DFT results

CaThBi2 [P4/mmm] was studied in r2SCAN, where its formation energy equals -0.93 eV/atom.
Within r2SCAN, Ba1 La1 O8 Y4 [Pmn21] is found to have a shear modulus of 66 GPa and a Young's modulus of 169 GPa.
Within the study of a defect (r2SCAN, against HSE06's band edges), a Na interstitial in Ba1 In2 O4 [P21/c] is found to have a defect's formation energy in mid-gap, under the growth that favours it of 1.16 eV and a mid-gap cost of interstitial Na from its element of -0.20 eV.
Ga1 W3 [P4/nmm] was studied in r2SCAN, where its shear modulus equals 118 GPa and its Young's modulus equals 306 GPa.